First-principles data

- reaction AlH(CH3)2* → AlH(CH3)* + CH3* on Al/Ni-terminated NiAl(110) precovered with 1.2 iPr-amd per nm², 1.64 nm² cell, iPr-amd: N,N'-diisopropylacetamidinate: harmonic transition-state theory on rev-vdW-DF2 (remark: this method missed its lab check on clean surfaces' barriers) log10 of the forward rate constant in s⁻¹ (200 °C) 7.3, log10 of the forward rate constant in s⁻¹ (300 °C) 8.1, log10 of the forward rate constant in s⁻¹ (400 °C) 8.7, log10 of the backward rate constant in s⁻¹ (300 °C, per site at unit coverages) 10.6, log10 of the reaction probability per collision from the gas (300 °C, if the layer doesn't block it) 0.0
- the reaction Rh(hfac)(CO)2* → Rh(CO)2* + hfac* on Rh(111) precovered with 15.9 Zn per nm², 1.57 nm² cell, hfac: hexafluoroacetylacetonate: harmonic transition-state theory on rev-vdW-DF2 (remark: this method missed its lab check on clean surfaces' barriers; may be too fast, as any rise to the separated fragments isn't counted) log10 of the forward rate constant in s⁻¹ (200 °C) 9.6, log10 of the forward rate constant in s⁻¹ (300 °C) 10.4, log10 of the forward rate constant in s⁻¹ (400 °C) 10.9, log10 of the reaction probability per collision from the gas (300 °C) -0.4
- the reaction Mo(N(CH3)2)4* → Mo(N(CH3)2)3* + N(CH3)2* on Mo(110) precovered with 14.3 Zn per nm², 1.75 nm² cell: harmonic transition-state theory on optB88-vdW//rev-vdW-DF2 (remark: the same calculation in rev-vdW-DF2 missed its lab check on clean surfaces' barriers; DFT didn't follow the whole path; may be too fast, as any rise to the separated fragments isn't counted) log10 of the forward rate constant in s⁻¹ (200 °C) -0.2, log10 of the forward rate constant in s⁻¹ (300 °C) 1.3, log10 of the forward rate constant in s⁻¹ (400 °C) 2.5, log10 of the reaction probability per collision from the gas (300 °C) -6.9
- reaction Cu(hfac)(cod)* → Cu(hfac)* + cod* on Al-terminated θ-CuAl2(001) precovered with 3.8 CH3 per nm², 1.83 nm² cell, cod: 1,5-cyclooctadiene, hfac: hexafluoroacetylacetonate: harmonic transition-state theory on rev-vdW-DF2 (remark: this method missed its lab check on clean surfaces' barriers; the surface itself rearranges; a bond is so stretched that an adsorbate may be little more than its pieces; an adsorbed state may be short-lived; it may split as it lands; the saddle has no imaginary mode on a rigid slab; the search may have missed a lower arrangement of the layer; may be too fast, as any rise to the separated fragments isn't counted; further bonds break past the saddle) log10 of the forward rate constant in s⁻¹ (200 °C) 3.1, log10 of the forward rate constant in s⁻¹ (300 °C) 4.9, log10 of the forward rate constant in s⁻¹ (400 °C) 6.1
- reaction Ru(cyclo[CCHCHCHCHCH])(tmm)* → Ru(tmm)* + cyclo[CCHCHCHCHCH]* on Ru(0001), tmm: trimethylenemethane: harmonic transition-state theory on RPBE//rev-vdW-DF2 (remark: an adsorbate's ring lies on the surface, and has nearly left its metal) log10 of the forward rate constant in s⁻¹ (200 °C) 4.4, log10 of the forward rate constant in s⁻¹ (300 °C) 5.9, log10 of the forward rate constant in s⁻¹ (400 °C) 6.9
- HF(a) → F(a) + H(a) dissociation step on the Al/Ru-terminated RuAl(110) facet: harmonic transition-state theory on rev-vdW-DF2 (remark: this method missed its lab check on barriers) log10 of the forward rate constant in s⁻¹ (200 °C) 10.9, log10 of the forward rate constant in s⁻¹ (300 °C) 11.0, log10 of the forward rate constant in s⁻¹ (400 °C) 11.1, log10 of the backward rate constant in s⁻¹ (300 °C, per site at unit coverages) 0.6, log10 of the reaction probability per collision from the gas (300 °C) -0.8
- BOC(CH3)(CHC(CH3)(O))_ad → acac_ad + B_ad on iridium (100), acac: acetylacetonate: harmonic transition-state theory on RPBE//rev-vdW-DF2 (remark: the barrier may be too low, as DFT didn't follow the whole path) log10 of the forward rate constant in s⁻¹ (200 °C) 3.3, log10 of the forward rate constant in s⁻¹ (300 °C) 5.1, log10 of the forward rate constant in s⁻¹ (400 °C) 6.4, log10 of the backward rate constant in s⁻¹ (300 °C, per site at unit coverages) 6.5
- SiH3SiHSiH3(ads) → SiH3SiH(ads) + SiH3(ads) on TiSi(210) (Si termination, cell axes b < c < a): harmonic transition-state theory on optB88-vdW//rev-vdW-DF2 (remark: the same calculation in rev-vdW-DF2 missed its lab check on barriers; an adsorbate has partly split) log10 of the forward rate constant in s⁻¹ (200 °C) 7.7, log10 of the forward rate constant in s⁻¹ (300 °C) 8.6, log10 of the forward rate constant in s⁻¹ (400 °C) 9.2
- the reaction TaCp2(NH)* → TaCp(NH)* + (Cp)* on N-terminated ε-TaN(10-11): harmonic transition-state theory on r²SCAN+rVV10//rev-vdW-DF2 (remark: the same calculation in rev-vdW-DF2 missed its lab check on barriers; the barrier may be far too high, as the path may not begin at the reactant's lowest pose; an earlier saddle may be higher) log10 of the forward rate constant in s⁻¹ (200 °C) 6.6, log10 of the forward rate constant in s⁻¹ (300 °C) 8.0, log10 of the forward rate constant in s⁻¹ (400 °C) 9.0, log10 of the backward rate constant in s⁻¹ (300 °C, per site at unit coverages) 0.4
- the reaction Co(EtCp)2* → Co(EtCp)* + (EtCp)* on Si-terminated CoSi2(111) precovered with 16.1 Si per nm², 1.49 nm² cell: harmonic transition-state theory on optB88-vdW//rev-vdW-DF2 (remark: the same calculation in rev-vdW-DF2 missed its lab check on clean surfaces' barriers; DFT didn't follow the whole path; may be too fast, as any rise to the separated fragments isn't counted) log10 of the forward rate constant in s⁻¹ (200 °C) -3.5, log10 of the forward rate constant in s⁻¹ (300 °C) -0.4, log10 of the forward rate constant in s⁻¹ (400 °C) 1.8, log10 of the reaction probability per collision from the gas (300 °C) -4.7
- reaction Mo(N(CH3)2)4* + H* → Mo(N(CH3)2)3* + HN(CH3)2* on Si-terminated tetragonal MoSi2(112): harmonic transition-state theory on optB88-vdW//rev-vdW-DF2 (remark: the same calculation in rev-vdW-DF2 missed its lab check on barriers; the surface itself rearranges; the barrier may be far too high, as the path may not begin at the reactant's lowest pose; only an estimate, as no saddle converged; further bonds break past the saddle) log10 of the forward rate constant in s⁻¹ (200 °C, per site at unit coverages) -2.7, log10 of the forward rate constant in s⁻¹ (300 °C, per site at unit coverages) 0.3, log10 of the forward rate constant in s⁻¹ (400 °C, per site at unit coverages) 2.4, log10 of the backward rate constant in s⁻¹ (300 °C, per site at unit coverages) -15.9
- reaction Hf(N(CH3)2)(NH3)(Cp)* → Hf(HN(CH3)2)(NH2)(Cp)* on Hf/N-terminated HfN(100): harmonic transition-state theory on r²SCAN+rVV10//rev-vdW-DF2 (remark: the same calculation in rev-vdW-DF2 missed its lab check on barriers; only an estimate, as no saddle converged) log10 of the forward rate constant in s⁻¹ (200 °C) 0.1, log10 of the forward rate constant in s⁻¹ (300 °C) 2.5, log10 of the forward rate constant in s⁻¹ (400 °C) 4.1, log10 of the backward rate constant in s⁻¹ (300 °C) 1.9